{"formula": "MgTa2O6", "sg": "Pnma", "xc": "HSEsol", "formation energy from the elements [eV per atom]": -2.98}
{"formula": "CsAl(SeO4)2", "sg": "No. 147", "xc": "r2SCAN meta-GGA", "formation energy from the elements [eV per atom]": -1.51}
{"formula": "Mg6FeO8", "sg": "No. 225", "xc": "r2SCAN meta-GGA", "formation energy from the elements [eV per atom]": -2.66}
{"formula": "LaMgNi2Ge2", "sg": "No. 164", "xc": "r2SCAN meta-GGA", "formation energy from the elements [eV per atom]": -0.62}